crystal, system, theory, remark, result
reaction Ru(dmbd)* → Ru* + dmbd* on Al/Ru-terminated RuAl(110), "dmbd: 2,3-dimethylbutadiene", harmonic transition-state theory on optB88-vdW//rev-vdW-DF2, the same calculation in rev-vdW-DF2 missed its lab check on barriers; a much lower path may exist; DFT didn't follow the whole path, "log10(kf/s⁻¹) at 200 °C -1.8; log10(kf/s⁻¹) at 300 °C 0.3; log10(kf/s⁻¹) at 400 °C 1.9; log10 of the reverse rate constant in s⁻¹ at 300 °C, per site at unit coverages 3.3"
decomposition Al(CH3)Cl2* → AlCl2* + CH3* on θ-CuAl2(101) with Al/Cu termination, -, harmonic transition-state theory on RPBE//rev-vdW-DF2, -, "log10(kf/s⁻¹) at 200 °C 6.7; log10(kf/s⁻¹) at 300 °C 7.6; log10(kf/s⁻¹) at 400 °C 8.3; log10 of the reverse rate constant in s⁻¹ at 300 °C, per site at unit coverages 8.4; log10 of the reactive sticking probability at 300 °C -4.8"
CH3OH* + O* → CH3O* + OH* on Mo(110) predosed to 10.7 O per nm², slab area 1.12 × 10⁻¹⁴ cm² per cell, harmonic transition-state theory on RPBE//rev-vdW-DF2, "the layer has a lower arrangement that the search missed; the layer rearranges into a higher form than its reference, and a lower one may exist", "common logarithm of the rate constant of the forward reaction in s⁻¹ per site, at 200 °C and unit coverages 3.9; common logarithm of the rate constant of the forward reaction in s⁻¹ per site, at 300 °C and unit coverages 5.4; common logarithm of the rate constant of the forward reaction in s⁻¹ per site, at 400 °C and unit coverages 6.4"
formation of CH3* and OH* from CH3OH* on iridium (111) precovered with CO at an areal density of 3.9 × 10¹⁴ cm⁻², slab area 1.03 × 10⁻¹⁴ cm² per cell, harmonic transition-state theory on optB88-vdW//rev-vdW-DF2, the same calculation in rev-vdW-DF2 missed its lab check on clean surfaces' barriers, "log10(kf/s⁻¹) at 200 °C -6.8; log10(kf/s⁻¹) at 300 °C -3.3; log10(kf/s⁻¹) at 400 °C -0.8; log10 of the reverse rate constant in s⁻¹ at 300 °C, per site at unit coverages -2.6; log₁₀ of the reaction probability per gas-surface collision at 300 °C, without blocking by the layer -14.9"